Simulation summary

| Compound | Case | Functional | Remark | Fermi contact term of the ⁶⁹Ga nucleus [MHz] | ⁶⁹Ga principal hyperfine coupling (smallest in magnitude) [MHz] | Principal ⁶⁹Ga HFCC (middle in magnitude) [MHz] | Largest-magnitude principal value of the ⁶⁹Ga hyperfine tensor [MHz] |
|---|---|---|---|---|---|---|---|
| amorphous InGaZnO4 (cooled at 3 K/ps) | Ga atom (neighbours O at 1.90, 1.92, 1.97, 1.98 and 1.99 Å; nearest metal Zn at 2.80 Å; 3.74 Å from the defect) at interstitial H (charge 0; as H on metal; nearest metals Zn at 1.7 Å, Ga at 2.2 Å, Ga at 2.7 Å, In at 2.9 Å and Zn at 3.2 Å) | LAK on r2SCAN geometries | a learned potential made the glass; the isotropic part lacks core polarization; this form is never the stable one in HSE06 | -41.9 | -40.5 | -42.5 | -42.7 |
| amorphous gallium zinc oxide with an atomic Ga:Zn ratio of 2:1 | Ga atom (neighbours O at 1.86, 1.86, 1.89 and 1.94 Å; nearest metal Ga at 3.09 Å; 4.28 Å from the defect) at an O vacancy (charge +1; the missing O was bonded to 2 Ga and 2 Zn; nearest metals Ga at 1.8 Å, Ga at 2.0 Å, Zn at 2.5 Å, Zn at 2.5 Å and Zn at 2.8 Å) | LAK on r2SCAN geometries | not checked against measurements; a learned potential made the glass; the isotropic part lacks core polarization; this form is never the stable one in HSE06 | 397 | 388 | 389 | 414 |
| a-In–Ga–Zn–O with cation ratio In:Ga:Zn = 1:3:2 | Ga atom (neighbours O at 1.81, 1.85 and 1.85 Å; nearest metal In at 2.83 Å; 2.79 Å from the defect) with the most spin in its sphere at an O vacancy holding one H (charge 0; as H on metal; the missing O was bonded to 2 Ga and 1 Zn; nearest metals Ga at 1.7 Å, Zn at 2.0 Å, Ga at 2.8 Å, Ga at 3.3 Å and Ga at 3.3 Å) | DFT (r2SCAN) | not checked against measurements; a learned potential made the glass; it may ionize in a larger cell; this method's Ga and In couplings were 30 to 70% too small in two measured radicals; the isotropic part lacks core polarization; this form is never the stable one in HSE06 | 1873 | 1810 | 1813 | 1995 |
| non-crystalline Ga$_2$O$_3$ | Ga atom (neighbours O at 1.83, 1.91, 1.97, 1.98 and 1.98 Å; nearest metal Ga at 2.72 Å; 4.62 Å from the defect) at an O vacancy (charge +1; the missing O was bonded to 3 Ga; nearest metals Ga at 1.7 Å, Ga at 2.1 Å, Ga at 2.4 Å, Ga at 2.6 Å and Ga at 3.3 Å) | LAK on r2SCAN geometries | not checked against measurements; a learned potential made the glass; the isotropic part lacks core polarization; this form is never the stable one in HSE06 | 38.3 | 36.0 | 36.4 | 42.5 |
| amorphous In-Ga-Zn oxide (In:Ga:Zn = 2:2:1) | Ga atom (neighbours O at 1.80, 1.91, 2.02, 2.03 and 2.04 Å; nearest metal Ga at 2.82 Å; 3.0 Å from the defect) at interstitial H (charge 0; as H on metal; nearest metals Zn at 2.0 Å, Zn at 2.1 Å, Ga at 2.8 Å, Zn at 2.9 Å and Ga at 3.0 Å) | DFT (r2SCAN) | a learned potential made the glass; this method's Ga and In couplings were 30 to 70% too small in two measured radicals; the isotropic part lacks core polarization; this form is never the stable one in HSE06 | -24.3 | -23.0 | -24.7 | -25.3 |
| amorphous indium gallium oxide with an atomic In:Ga ratio of 1:1 | Ga atom (neighbours O at 1.86, 1.88 and 1.90 Å; nearest metal Ga at 3.11 Å; 1.95 Å from the defect) with the most spin in its sphere at an O vacancy (charge +1; the missing O was bonded to 3 Ga; nearest metals Ga at 1.8 Å, Ga at 2.0 Å, Ga at 2.5 Å, In at 3.4 Å and Ga at 3.9 Å) | DFT (r2SCAN) | not checked against measurements; a learned potential made the glass; it may ionize in a larger cell; this method's Ga and In couplings were 30 to 70% too small in two measured radicals; the isotropic part lacks core polarization; this form is never the stable one in HSE06 | 2970 | 2906 | 2907 | 3097 |
| amorphous indium gallium oxide with an atomic In:Ga ratio of 1:5 | Ga atom (neighbours O at 1.84, 1.88, 1.89, 2.00 and 2.24 Å; nearest metal Ga at 2.92 Å; 2.05 Å from the defect) at an O vacancy (charge +1; the missing O was bonded to 2 In and 2 Ga; nearest metals Ga at 2.1 Å, In at 2.2 Å, In at 2.2 Å, Ga at 2.6 Å and Ga at 3.1 Å) | DFT (r2SCAN) | not checked against measurements; a learned potential made the glass; this method's Ga and In couplings were 30 to 70% too small in two measured radicals; the isotropic part lacks core polarization; this form is never the stable one in HSE06 | 102 | 94.0 | 96.0 | 116 |
| amorphous gallium zinc oxide with an atomic Ga:Zn ratio of 1:1 | Ga atom (neighbours O at 1.82, 1.83, 1.88 and 1.88 Å; nearest metal Ga at 3.01 Å; 4.22 Å from the defect) at an O vacancy (charge +1; the missing O was bonded to 2 Ga and 2 Zn; nearest metals Ga at 1.9 Å, Zn at 1.9 Å, Zn at 2.5 Å, Zn at 3.0 Å and Ga at 3.1 Å) | DFT (r2SCAN) | not checked against measurements; a learned potential made the glass; this method's Ga and In couplings were 30 to 70% too small in two measured radicals; the isotropic part lacks core polarization; this form is never the stable one in HSE06 | 94.0 | 89.0 | 89.0 | 102 |